Calculated properties

harmonic transition-state theory on r²SCAN+rVV10//rev-vdW-DF2 predicts that the reaction Ru(tmm)(CO)3* → Ru(CH2C(CH)CH2)(CO)3* + H* on Ru(10-15) precovered with 8.9 O per nm² (1.69 nm² cell, tmm: trimethylenemethane) (remark: the same calculation in rev-vdW-DF2 missed its lab check on clean surfaces' barriers; the layer has a lower arrangement that the search missed; the layer rearranges into a higher form than its reference, and a lower one may exist; the search may have missed a lower arrangement of the layer; the barrier may be too low, as DFT didn't follow the whole path; may be too fast, as any rise to the separated fragments isn't counted) has a log10 of the reactive sticking coefficient at 300 °C, neglecting site blocking by the layer of 0.0.